clean CoSi2(111) surface with Si–Co–Si trilayer termination, surface Si atom (bonded to 3 Co and 3 Si; level with the surface's top heavy atom; one of 9 alike)
functional: r2SCAN on r2SCAN+rVV10 geometries
Bader charge of Si (ground state): 0.45 e
Bader charge of Si (with the core hole, counting its charge): -0.36 e

InGaZnO4 (space group P2/m), Hf on In's site next to a vacancy of Ga, with its cations ordered, in its lowest form at each charge
functional: DD-r2SCAN
remark: not checked against measurements
relaxation volume (charge -1, Fermi level at the valence band top): 2.4 Å³
relaxation volume (charge -1, Fermi level at the conduction band bottom): -1.2 Å³

MnP-type NiSi(010) with one adsorbed C atom per cell, 114 Å² surface cell
functional: LAK + Boltzmann transport
remark: the same calculation in r2SCAN missed its lab check on pure metals
diffuseness 1 - p of electron scattering (share of drift momentum lost, 0 if specular): 0.794
added resistivity times thickness per surface of a thick film (averaged over current directions): 17.27 μΩ cm nm
added resistivity times thickness per surface of a thick film (current along [100]): 13.77 μΩ cm nm
added resistivity times thickness per surface of a thick film (current along [001]): 20.77 μΩ cm nm
diffuse-scattering cross-section per defect: 44.9 Å²
rise in resistivity times thickness over the clean surface's, scaled to one defect per nm²: 9.77 μΩ cm nm

the gas-phase dissociative ionization e⁻ + GeCl2(OH2) → GeCl(OH2) + Cl⁺ + 2 e⁻
functional: CCSD(T)//ωB97X-D3(BJ)
remark: not checked against measurements
thermochemical threshold energy at 0 K: 17.05 eV